Calculations on LaFe3(BO3)4 [R32] (temperature: 600, mass of: La, mass: 45.0) with Boltzmann equation in r2SCAN+U, with La's mass set to 45 (remark: without scattering by spins) yield a lattice thermal conductivity along b at 600 K by the Boltzmann equation in r2SCAN+U, with one element's mass changed of 2.70 W/(m K) and a lattice thermal conductivity along c at 600 K by the Boltzmann equation in r2SCAN+U, with one element's mass changed of 2.54 W/(m K).

Calculations on BaCr₂(P₂O₇)₂ [P-1] (temperature: 600, mass of: Ba, mass: 24.0) with Boltzmann equation in r2SCAN+U, with Ba's mass set to 24 (remark: without scattering by spins) yield a lattice thermal conductivity along b at 600 K by the Boltzmann equation in r2SCAN+U, with one element's mass changed of 3.44 W/(m K) and a lattice thermal conductivity along c at 600 K by the Boltzmann equation in r2SCAN+U, with one element's mass changed of 3.60 W/(m K).

With Boltzmann equation in r2SCAN+U, with Ti's mass set to 125, we obtain for CrTi2O5 [P-1] (temperature: 600, mass of: Ti, mass: 125.0) (remark: without scattering by spins) a lattice thermal conductivity along b at 600 K by the Boltzmann equation in r2SCAN+U, with one element's mass changed of 5.46 W/(m K) and a lattice thermal conductivity along c at 600 K by the Boltzmann equation in r2SCAN+U, with one element's mass changed of 5.52 W/(m K).